1. GaAs(110) with one OH on each top Ga and one H on each top As, with adsorbed CF2, molecular adsorption, coverage 0.74 nm⁻²: r2SCAN+rVV10 (remark: the surface is metastable, as it has a lower form; at best metastable, as a reacted form is lower in r2SCAN+rVV10; a bond of the surface opens) shortest C-Ga bond length between adsorbate and surface 2.01 Å, shortest C-As bond length between adsorbate and surface 2.00 Å, maximum change in C–F bond length upon adsorption 0.076 Å